compound & system & functional & remark & result \\
\hline
low-density a-InGaZnO4 (ρ = 4.75 g/cm³) & metal atom (of those within 4 Å) whose 1s level changes most at an O vacancy (charge +2) & LAK ΔSCF on r²SCAN geometries & not checked against measurements; a learned potential made the glass; without the cell's charged background, about 0.2 eV higher per unit of positive charge; some sites include a lasting rearrangement of the glass & Zn 2p core-level shift (CLS) averaged over 14 Zn sites and referenced to the mean Zn binding energy in the defect-free film 0.62 eV; Zn 2p BE shift vs. the defect-free film's Zn mean (lowest of 14 Zn sites) -0.06 eV; Zn 2p chemical shift with respect to the average Zn 2p binding energy in the defect-free film, highest of 14 sites where that atom is zinc 1.61 eV \\
Si(110) with a monolayer of H (one on each outermost Si atom) & etch step F2(g) → F (on the site's neighbour Si) + F (on the site's own Si), with the surface's Si-Si parted (the first reaction of F2 near the Si-Si back bond of (*Si)(*SiH)SiF2; once the site has reacted with 1 HF), supercell cross-section 1.25 nm² & transition-state theory on HSE06-D3(BJ)//r²SCAN+rVV10 with a CCSD(T) cluster correction & r2SCAN+rVV10 missed its lab check on barriers; another bond may react more easily; its electronic state is in doubt; the saddle may be that of another motion & log base 10 of the number of barrier crossings per second per open site from the gas at 25 °C and 1 Torr 4.2; log base 10 of the number of barrier crossings per second per open site from the gas at 250 °C and 1 Torr 4.1; log base 10 of the number of barrier crossings per second per open site from the gas at 600 °C and 1 Torr 4.2 \\
CuSbP2Se6 (monolayer, CuInP2S6-type) & uniform polarization reversal at fixed lattice, starting with the dipole pointing up, s is the path length over all atoms & r²SCAN+rVV10 & not checked against measurements & energy along the path relative to s = 0, at s = 0.28 Å 18.4 meV per 10-atom cell; energy along the path relative to s = 0, at s = 0.63 Å 52.0 meV per 10-atom cell; energy along the path relative to s = 0, at s = 1.06 Å 57.8 meV per 10-atom cell; energy along the path relative to s = 0, at s = 1.36 Å 65.5 meV per 10-atom cell; energy along the path relative to s = 0, at s = 1.83 Å 39.5 meV per 10-atom cell; energy along the path relative to s = 0, at s = 2.21 Å 8.3 meV per 10-atom cell \\
amorphous indium zinc oxide with an atomic In:Zn ratio of 5:1 & In atom (bonded to 5 O at 2.08 to 2.42 Å), pristine, quenched model 3 & HSE06 on r²SCAN geometries & such values missed their lab check, which had only other elements; a learned potential made the glass & ¹¹⁵In NMR quadrupolar coupling parameter C_Q -141 MHz \\
hydroxylated wurtzite ZnO(10-10), with 3.0 terminal OH, 3.0 bridging OH and 3.0 H2O per nm² & reaction O-H* + MoO2Cl2 → O-MoO2Cl* + HCl (first ligand exchange), 1.34 nm² cell & HSE06-D3(BJ)//r²SCAN+rVV10 & not checked against measurements & reaction energy from separated reactants to separated products at the most favorable site found -0.85 eV \\
Ga DB (N_3 back-bonds) with added F near the SiO2/GaN(1-100) interface & 0.7 Å from interface 2 on the GaN side & r2SCAN & one site in one model; the site was built around H, so may be tight; a lower structure may be missing; not checked against measurements & E_b(F) at constant q = 0 (vs. free F atom, E_b > 0 means bound) 5.32 eV; E_bind(F) (relative to the isolated atom, ε_F at the VBM of GaN, positive if exothermic) 3.08 eV; fluorine binding energy referenced to the isolated atom (Fermi energy at the center of the GaN bandgap, positive if favorable) 4.26 eV; energy cost of removing the bound F as a free atom with E_F at the conduction band edge of GaN 5.32 eV \\
amorphous oxide with a metal composition of In:Ga:Zn = 1:1:4 & O atom (bonded to 1 In and 3 Zn; 2.47 Å from the defect) at interstitial H (charge +1; as a hydroxyl; nearest metals Zn at 2.4 Å, Zn at 2.4 Å, Zn at 2.5 Å, Zn at 2.7 Å and In at 2.7 Å) & r2SCAN & not checked against measurements; a learned potential made the glass; without the cell's charged background, about 0.2 eV higher per unit of positive charge; with the core hole its sign may differ & initial-state O 1s core-level shift (CLS) from the mean O binding energy in the defect-free film -0.18 eV; initial-state O 1s core-level shift (CLS) from the same atom's binding energy in the pristine structure 0.01 eV \\
β-Ga2O3(010) (clean surface) & etch step CF3I(g) → CF3 (on 1 O) + I (on 2 Ga), with the surface's Ga-O formed, and Ga-O and Ga-O parted (CF3I breaking its C-I bond), supercell cross-section 1.37 nm² & HSE06-D3(BJ)//r²SCAN+rVV10 & the surface is metastable, as it has a lower form & computed E_g of the thin slab before reaction, surface states included 3.06 eV; vacuum-aligned HOMO level of the starting slab -7.21 eV; E_LUMO (slab, before reaction, vs. vacuum) -4.16 eV; computed E_gap (thin slab, incl. surface states, products adsorbed) 3.08 eV \\